Simulation summary

Q: What does ωB97X-D3(BJ) give for gaseous Ga(iPr)3 (name: triisopropylgallium)?
A: The centre-to-ligand Ga–C distance is 1.985 Å and the C–Ga–C angle is 120 °.

Q: What does ωB97X-D3(BJ) give for gaseous GaMe2(SiCl3)⁺ (doublet, cation of: dimethyl(trichlorosilyl)gallium)?
A: The centre-to-ligand Ga–C distance is 1.927 Å, the Ga–Si distance is 2.693 Å, the C–Ga–C angle is 158 ° and the C–Ga–Si angle is 101 °.

Q: What does ωB97X-D3(BJ) give for the product complex of the gas-phase ligand exchange Ga(C2H5)3 + SiH2Cl2 → Ga(C2H5)2Cl + SiH2ClCH2CH3 (singlet)?
A: The distance between the Ga and C atoms whose bond is broken in the reaction is 4.42 Å, the Mayer bond order (MBO) of the Ga–C bond cleaved during the reaction is 0.00, the distance between the Si and Cl atoms whose bond is broken in the reaction is 3.51 Å, the Mayer bond order (MBO) of the Si–Cl bond cleaved during the reaction is 0.04, the Ga–Cl distance (bond formed in the reaction) is 2.21 Å and the Mayer bond order of the Ga–Cl bond formed in the reaction is 0.92.

Q: What does ωB97X-D3(BJ) give for gaseous GaMe(NiPr2) (name: (diisopropylamido)(methyl)gallium)?
A: The centre-to-ligand Ga–C distance is 1.996 Å, the Ga–N distance is 1.844 Å and the C–Ga–N angle is 123 °.

Task: estimate the PBE0-D3(BJ) result for gaseous GaEt3(PMe3).
Answer: Ga-C internuclear separation (center-ligand) 1.998 Å, Ga-P internuclear separation (center-ligand) 2.501 Å, IAO net atomic charge on the central gallium atom 0.58 e and net atomic charge of the central gallium atom by Bader partitioning 1.25 e

Q: What does PBE0-D3(BJ) give for gaseous [GaMe2(SMe)]2?
A: The Ga-C internuclear separation (center-ligand) is 1.962 Å, the Ga-S internuclear separation (center-ligand) is 2.401 Å, the IAO net atomic charge on the central gallium atom is 0.67 e, the net atomic charge of the central gallium atom by Bader partitioning is 1.32 e and the central atom–central atom distance is 3.223 Å.

Task: estimate the PBE0-D3(BJ) result for gaseous GaMeF2.
Answer: Ga-C internuclear separation (center-ligand) 1.922 Å, Ga-F internuclear separation (center-ligand) 1.740 Å, IAO net atomic charge on the central gallium atom 1.36 e and net atomic charge of the central gallium atom by Bader partitioning 1.75 e

Q: What does ωB97X-D3(BJ) give for gaseous GaMe2(NC4H8)⁺ (doublet, cation of: dimethyl(pyrrolidino)gallium)?
A: The centre-to-ligand Ga–C distance is 1.932 Å, the Ga–N distance is 2.027 Å, the C–Ga–C angle is 145 ° and the C–Ga–N angle is 108 °.

Q: What does ωB97X-D3(BJ) give for the gas-phase formation of Ga(CH$_{3}$)$_{2}$Cl and CH$_{4}$ from Ga(CH$_{3}$)$_{3}$ and HCl by protonolysis?
A: The length of the reacting Ga–C bond in the first reactant is 1.97 Å, the MBO(Ga–C) for the reacting bond in the first reactant is 1.03, the Ga partial charge in the first reactant (Hirshfeld scheme) is 0.52 e, the length of the hydrogen–chlorine bond that reacts in the second reactant is 1.28 Å and the Mayer bond index for the H-Cl bond that reacts in the second reactant is 0.99.

Task: estimate the ωB97X-D3(BJ) result for gaseous GaMe(SMe)⁺ (singlet, cation of: (methanethiolato)(methyl)gallium).
Answer: centre-to-ligand Ga–C distance 1.910 Å, Ga–S distance 2.104 Å and C–Ga–S angle 178 °

Task: estimate the ωB97X-D3(BJ) result for gaseous GaMe(SH)⁺ (singlet, cation of: methyl(sulfanyl)gallium).
Answer: Ga–C distance 1.908 Å, Ga–S distance 2.114 Å and C–Ga–S angle 178 °

Q: What does ωB97X-D3(BJ) give for gaseous GaMe(SMe)⁻ (singlet, anion of: (methanethiolato)(methyl)gallium)?
A: The centre-to-ligand Ga–C distance is 2.082 Å, the Ga–S distance is 2.361 Å and the C–Ga–S angle is 93 °.

Q: What does PBE0-D3(BJ) give for gaseous Ga(CH2tBu)Cl2?
A: The Ga-C internuclear separation (center-ligand) is 1.945 Å, the Ga-Cl internuclear separation (center-ligand) is 2.136 Å, the IAO net atomic charge on the central gallium atom is 0.82 e and the net atomic charge of the central gallium atom by Bader partitioning is 1.46 e.

Q: What does PBE0-D3(BJ) give for gaseous Ga(iBu)3?
A: The Ga-C internuclear separation (center-ligand) is 1.976 Å, the IAO net atomic charge on the central gallium atom is 0.84 e and the net atomic charge of the central gallium atom by Bader partitioning is 1.28 e.